Calculations on Zr2CoNiSi2 (space group C2/m) with r2SCAN meta-GGA yield a lattice constant a of 9.629 Å, a lattice constant b of 3.600 Å, a lattice constant c of 5.089 Å, a density of 6.706 g/cm³, a mean distance to the nearest neighbour of 2.463 Å and a β of the conventional cell of 90.23 °.

With DFT (PBEsol), we obtain for Al2CdO6Si (space group R3, no. 146) an electron effective mass of 0.36 electron masses.

Calculations on Al4Hf2Y (space group I4/mmm, no. 139) with MACE-MPA-0 (machine-learned potential) yield an elastic constant C44 of 26.06 GPa, a Poisson's ratio (Hill average) of 0.305, a longitudinal speed of sound in a polycrystal of 4.856 km/s, a transverse speed of sound in a polycrystal of 2.571 km/s and an elastic Debye temperature of 316.4 K.

Calculations on L12 GeMn3 ((111) plane strained biaxially by +1.6%, remaining dimensions unchanged) with PET-OMat-S (machine-learned potential) yield an energy relative to the unstrained cell of 8.405 meV/atom and a mean in-plane stress, positive in tension of 6.853 GPa.

With optB88-vdW, we obtain for BrI3Ta (space group C2/m, no. 12) (remark: doubtful: it includes the strain energy of another functional's geometry) a formation energy of -0.93 eV per atom.

Calculations on V2Si (space group I4/mcm) with rSCAN yield a density of states within about 0.2 eV of the Fermi level of 1.033 states/eV per atom.

With DFT (PBEsol), we obtain for CsScMnI6 (space group P312) (-1.5% biaxial strain in the (0001) plane) a largest spin moment on one atom of 4.303 μB, a magnetocrystalline anisotropy (positive for an easy axis) of 0.002 meV/atom, a magnetocrystalline anisotropy per volume (positive for an easy axis) of 0.009 MJ/m³, an orbital moment of the most magnetic element of 0.029 μB, an energy relative to the unstrained cell of 1.419 meV/atom and a mean in-plane stress, positive in tension of -0.326 GPa.

Calculations on AgBa4O6Y (space group Cmcm, no. 63) (pressure: 20 GPa) with B3LYP yield a calculated band gap of 2.80 eV.